Computed values

- (100) orthorhombic NbTi surface [Cmmm], 9.7 Å slab: PBEsol work function Φ 3.54 eV
- (101̄0) wurtzite AlN surface, 10.8 Å slab: PBE+D3 (remark: doubtful: it includes the strain energy of another functional's geometry) γ_surf 2.47 J m⁻²
- pyrite-type SnO2 [Pa-3]: LAK (remark: doubtful: it includes the strain energy of another functional's geometry) ΔH_f -1.93 eV/atom; vs experiment: SnO2 (tetragonal, P42/mnm): formation enthalpy -580.7 kJ/mol (298 K)
- (010) monoclinic Al₄P₂AsSb surface [Cm], 6.1 Å slab: PBE+D4 conduction band minimum below the vacuum level 5.17 eV
- MgZnSSe [P3m1], (11-20) surface, 6.1 Å film: RPBE (remark: doubtful: it includes the strain energy of another functional's geometry) γ_surf 0.33 J m⁻²
- monoclinic Hf₅MnAs₄ [C2/m]: PBE (remark: doubtful: it includes the strain energy of another functional's geometry) ΔH_f -0.80 eV/atom
- Rh2O3(II)-type In₂O₃: PBEsol calculated largest eigenvalue gap in the neighborhood of the Fermi level 0.886 eV, calculated occupied-unoccupied gap 0.886 eV; vs experiment: In2O3 (cubic bixbyite, Ia-3): optical gap 3.75 eV
- hexagonal Na₈Cu₄Ti₄S₁₅Cl [P6̄m2]: PBE near-Fermi-level density of states (DOS, window half-width ≈ 0.4 eV) 0.491 states/eV per atom
- monoclinic In₃GaP₃As [Cm], Zn_In center (site 2 of 3), site fraction 1/12: r²SCAN+D3(BJ) ΔE_sub 0.77 eV
- Ga2B3N2P3 [Cm]: MACE-MPA-0 (machine-learned potential) ΔH_f -0.18 eV/atom
- Pd4S [P-421c]: PBE near-Fermi-level density of states (DOS, window half-width ≈ 0.2 eV) 0.516 states/eV per atom
- hcp Ti, Sc_Ti center, site fraction 1/36: MACE-MPA-0 (machine-learned potential) ΔE_sub 0.23 eV
- (101̄0) wurtzite GaN surface, 11.2 Å slab: PBE+D4 (remark: doubtful: it includes the strain energy of another functional's geometry) γ_surf 2.03 J m⁻²
- rhombohedral SrCaPt₃O₈ [R3m]: PBE ρ_calc 7.609 g/cm3, mean nearest-neighbour distance 2.097 Å, a-axis lattice constant 6.351 Å, c-axis lattice parameter 15.76 Å, mean bond length at the Ca site for 6-fold coordination 2.397 Å, mean bond length at the Sr site for 6-fold coordination 2.464 Å
- Al2GaF9 [P-3m1]: PBEsol (remark: doubtful) harmonic average of the effective mass of holes over crystal directions 2.295 m_e
- (112̄0) rhombohedral AgCrS₂ surface [R3m], 5.2 Å slab: LDA work function Φ 5.09 eV